* PdCo4Fe5 (space group P4/m), (110) surface plane, 9.0 Å film: DFT-HSE06 (remark: doubtful: it includes the strain energy of another functional's geometry) surface energy σ 2.63 J/m²
* CuRhTi6 (space group I4/mmm), (100) surface plane, 8.5 Å film: DFT-r2SCAN surface energy σ 1.98 J/m²
* zinc-blende indium phosphide (space group F-43m), (110) surface plane, 14.5 Å film: HSE12s (remark: doubtful: it includes the strain energy of another functional's geometry) surface energy σ 0.71 J/m²; vs experiment: surface energy 0.86 J/m² ((110) face, fracture surface energy)
* ordered Mg0.5Cd0.5Te (space group C2/m), (010) surface plane, 8.4 Å film: r2SCAN+D4+SOC (remark: doubtful: it includes the strain energy of another functional's geometry) surface energy σ 0.49 J/m²
* Hf4CN3 (space group P4/mmm), (110) surface plane, 6.8 Å film: SevenNet-0 (machine-learned potential) surface energy σ 1.39 J/m²
* Cu2AgPt (space group P4/mmm), (110) surface plane, 7.9 Å film: DFT-HSE06 (remark: doubtful: it includes the strain energy of another functional's geometry) surface energy σ 1.41 J/m²
* Na2FrAsS4 (space group I-42m), (100) surface plane, 3.6 Å film: DFT-PBEsol surface energy σ 0.27 J/m²
* La4Sn2O (space group I4/mmm), (100) surface, 7.2 Å film: MACE-MPA-0 (machine-learned potential) surface energy σ 0.70 J/m²
* Cu5Au4Pt (space group P4/mmm), (110) surface plane, 7.9 Å film: r2SCAN+rVV10+SOC (remark: doubtful: it includes the strain energy of another functional's geometry) surface energy σ 1.85 J/m²
* ordered ZrIn0.5Al0.5 (space group I-4m2), (100) surface plane, 8.3 Å film: BLYP (remark: doubtful: it includes the strain energy of another functional's geometry) surface energy σ 1.07 J/m²
* MnCoS3 (space group P21/m), (010) surface plane, 9.8 Å film: DFT-PBEsol (remark: doubtful) surface energy σ 0.77 J/m²
* Fe6ZrGe6 (space group P6/mmm), (10-11) surface plane, 7.6 Å film: DFT-PBEsol (remark: not the ground state) surface energy σ 1.73 J/m²
* AlZn2PdPt2Ti3 (space group Amm2), (010) surface plane, 12.8 Å film: MACE-MPA-0 (machine-learned potential) surface energy σ 1.95 J/m²
* CuScY (space group P4/nmm), (100) surface plane, 11.1 Å film: PET-OMAD-S (machine-learned potential) surface energy σ 1.18 J/m²
* HfZrB4 (space group P6/mmm), (11-20) surface, 4.7 Å film: BEEF-vdW (remark: doubtful: it includes the strain energy of another functional's geometry) surface energy σ 3.55 J/m²
* Ga2BAs2Sb (space group Imm2), (100) surface, 5.8 Å film: PET-MAD-S 1.6 (machine-learned potential) surface energy σ 0.76 J/m²